r2SCAN+rVV10 run on a free-standing (001) film of 12 cation layers cut from monoclinic (P21/c) Hf0.5Zr0.5O2, Hf and Zr in alternate planes, bare (remark: not checked against measurements) finished: average metal–oxygen bond distance for O bonded to 2 cations on the side with the lower vacuum level = 2.03 Å, mean Bader (AIM) charge per O atom bonded to 2 cations at the face whose vacuum level lies lower = -1.27 e, average metal–oxygen bond distance for O bonded to 3 cations on the side with the lower vacuum level = 2.05 Å, mean Bader (AIM) charge per O atom bonded to 3 cations at the face whose vacuum level lies lower = -1.28 e, average metal–oxygen bond distance for O bonded to 4 cations on the side with the lower vacuum level = 2.24 Å, mean Bader (AIM) charge per O atom bonded to 4 cations at the face whose vacuum level lies lower = -1.37 e